Calculated properties

compound  case  method  remark  E_B(Hf 4f7/2) − E_B(substrate Hf 4f7/2) [eV]
bare monoclinic HfO2(-111)  surface Hf atom (bonded to 6 O, and to F of the adsorbate; 1.4 Å below the adsorbate-free surface's top heavy atom) beside intact adsorbed XeF2, coverage 0.76 per nm²  PBEsol ΔSCF on r²SCAN+rVV10 geometries  its lab check passed, but had no case like this; at best metastable, as a reacted form is lower; less sure for a transition metal in a compound  0.17